Simulation summary

Q: What does HSE06@PBE give for Pb2BiNbO6 [Pmm2, no. 25] (at 2 gigapascals)?
A: The theoretical direct band gap is 2.327 eV.

Task: estimate the r2SCANh result for ordered Zr0.25Ti0.75O2 [C222, no. 21] (under uniaxial strain of +0.5% in the [010] direction).
Answer: theoretical direct band gap 3.481 eV

Q: What does GW (G0W0 from PBEsol) give for ordered Ga0.5Al0.5N [P3m1, no. 156]?
A: The theoretical direct band gap is 4.078 eV.

Q: What does HSEsol give for a sheet of ScInSb2S6?
A: The theoretical direct band gap is 1.959 eV.

Q: What does PBE0 give for ScInTe3 [P3m1, no. 156]?
A: The theoretical direct band gap is 1.781 eV.

Q: What does HSE06@PBE give for Cd2ZnS2Se [P3m1, no. 156] (under +4.5% shear between [0001] and [1-100])?
A: The theoretical direct band gap is 1.421 eV.

As measured, unstrained SnGa4Se7 (monoclinic, Pc) has a band gap of 2.55 eV (single crystal).
Q: What does HSE06@PBE give for SnGa4Se7 [Pc, no. 7] (under uniaxial strain of -1% in the [001] direction)?
A: The theoretical direct band gap is 2.564 eV.

Task: estimate the DFT-PBE result for Pb3ZrSn2O9 [Cmm2, no. 35] (at the lattice parameters of Pb3ZrTi2O9).
Answer: theoretical direct band gap 2.510 eV